DFT results

According to ωB97X-D3(BJ), gaseous GeH3Br⁺ (doublet, cation of: bromogermane) has a Ge-H distance (center to ligand) of 1.523 Å, a Ge-Br distance of 2.485 Å, a smallest Br-Ge-H angle of 94 degrees, a largest Br-Ge-H angle of 100 degrees, a smallest H-Ge-H angle of 117 degrees and a largest H-Ge-H angle of 119 degrees.